DFT results

[r2SCAN + harmonic transition-state theory] O vacancy near the amorphous SiO2/amorphous InGaZnO4 interface, 6.3 Å into the amorphous InGaZnO4 from interface 2, total charge +1, reaction: H in the O vacancy → the vacancy + H on a nearby anion (remark: one path at one site in one model; only H's modes are counted; no tunnelling; not checked against measurements): factor by which the forward reaction is faster with hydrogen than with deuterium at 125 °C = 1.8, factor by which the forward reaction is faster with hydrogen than with deuterium at 400 °C = 1.6, ratio of reverse rate constants for H and D, kr(H)/kr(D), at 125 °C = 5.0, ratio of reverse rate constants for H and D, kr(H)/kr(D), at 400 °C = 2.6
[r2SCAN + harmonic transition-state theory] Si dangling bond backed by two O and one Si near the SiO2/Si(110) interface, 1.4 Å into the amorphous SiO2 from interface 1, total charge 0, reaction: Si• + HF → Si-F + H (remark: one path at one site in one model; the released atom ends up bonded, not free; more than one step, with one saddle converged; only H's modes are counted, with one too many at the saddle; no tunnelling; not checked against measurements): factor by which the forward reaction is faster with hydrogen than with deuterium at 125 °C = 1.1, factor by which the forward reaction is faster with hydrogen than with deuterium at 400 °C = 1.1, ratio of reverse rate constants for H and D, kr(H)/kr(D), at 125 °C = 0.4, ratio of reverse rate constants for H and D, kr(H)/kr(D), at 400 °C = 0.6